First-principles data

Crystal; Symmetry; Functional; Remark; Formation energy from the elements [eV per atom]
Al₄SnO₈; C2/m; PBEsol; -; -2.74
In₃AlSbP₃; Pmm2; PET-MAD-S 1.6 (machine-learned potential); -; -0.36
HgZnTe₂; P6₃mc; PET-OMat-S (machine-learned potential); -; -0.30
PdMg₂Zn; P4/mmm; PBEsol; -; -0.41
Al5P3As2; R3m; r2SCAN+D4; -; -0.68
Ti₂SeS; Pmc2₁; WC; doubtful: it includes the strain energy of another functional's geometry; -1.36
TlNaPb₂I₆; P4/mmm; PBEsol; -; -0.73
LaYB4C4; P4/m; MACE-MPA-0 (machine-learned potential); -; -0.48
Zr2Cd; I4/mmm; TPSS; -; -0.13
SnPtSSe₃; Pm; rev-vdW-DF2; -; -0.41
PbSi5C6; P3m1; r²SCAN; doubtful: it includes the strain energy of another functional's geometry; 0.11
Cd₃HgSTe₃; P3m1; PBEsol; -; -0.34